## iridium monosilicide (Pnma, No. 62), migration of the P interstitial, resting state: P_Si + kicked-out Si, values at the highest TS for 3D diffusion, P coordination: 4 Si + 6 Ir, off-lattice host Si
r2SCAN results
lowest of the three local vibrational mode energies of P (host atoms fixed): 39 meV
energy quantum of the second-highest of the three localised phosphorus vibrations with the host held fixed: 46 meV
vibrational quantum hν of P in a rigid host (stiffest of three modes): 54 meV

## CoSi2 (Fm-3m), P trapped at a vacancy of Co, P next to 8 Si
r2SCAN results
lowest of the three local vibrational mode energies of P (host atoms fixed): 34 meV
energy quantum of the second-highest of the three localised phosphorus vibrations with the host held fixed: 34 meV
vibrational quantum hν of P in a rigid host (stiffest of three modes): 34 meV

## purple gold (Fm-3m, No. 225), P bound to the Al vacancy, P with 4 Au and 6 Al neighbors
r2SCAN results
lowest of the three local vibrational mode energies of P (host atoms fixed): 28 meV
energy quantum of the second-highest of the three localised phosphorus vibrations with the host held fixed: 28 meV
vibrational quantum hν of P in a rigid host (stiffest of three modes): 28 meV

## MoN (Pnma), P trapped at a vacancy of Mo, P next to 3 N
r2SCAN results
lowest of the three local vibrational mode energies of P (host atoms fixed): 38 meV
energy quantum of the second-highest of the three localised phosphorus vibrations with the host held fixed: 41 meV
vibrational quantum hν of P in a rigid host (stiffest of three modes): 53 meV

## trimolybdenum silicide (Pm-3n, No. 223), interstitial P atom (P(i)), other low-energy P position, 1 Si + 5 Mo coordination, distance to nearest ideal Si site 1.42 Å
r2SCAN results
lowest of the three local vibrational mode energies of P (host atoms fixed): 35 meV
energy quantum of the second-highest of the three localised phosphorus vibrations with the host held fixed: 51 meV
vibrational quantum hν of P in a rigid host (stiffest of three modes): 68 meV